Calculated properties

* ZrPt3S4Se4 [P2/m]: rVV10 unit cell dimension a 6.257 Å, cell length b 3.708 Å, cell parameter along the c axis 11.21 Å, D_calc 7.156 g cm⁻³, mean NN distance 2.526 Å, lattice angle β of the conventional cell 91.35 °
* WNb6 [Fmmm]: PBEsol unit cell dimension a 3.245 Å, cell length b 4.541 Å, cell parameter along the c axis 32.55 Å, D_calc 10.26 g cm⁻³, mean NN distance 2.780 Å, smallest first-neighbour distance of tungsten 2.765 Å